Simulation summary

We ran DD-r2SCAN on Ir on Si's site in 3C-SiC in F-43m (in its lowest form at each charge) (remark: not checked against measurements) and found that its algebraically smallest eigenvalue of Pij, the elastic dipole tensor, in the 0 charge state (positive if the crystal expands) is 7.1 eV, its intermediate principal elastic dipole component, charge 0 (sign convention: positive = expansive) is 7.1 eV and its largest principal value of the elastic dipole tensor in charge state 0 (positive for lattice expansion) is 12.1 eV.

When Hf-site Ti (Ti_Hf) in polar orthorhombic hafnium(IV) oxide in Pca2_1 (charge-state-specific ground-state geometry) is calculated with DFT (r2SCAN) (remark: not checked against measurements), the algebraically smallest eigenvalue of Pij, the elastic dipole tensor, in the 0 charge state (positive if the crystal expands) is -7.6 eV, the intermediate principal elastic dipole component, charge 0 (sign convention: positive = expansive) is -5.7 eV and the largest principal value of the elastic dipole tensor in charge state 0 (positive for lattice expansion) is -3.4 eV.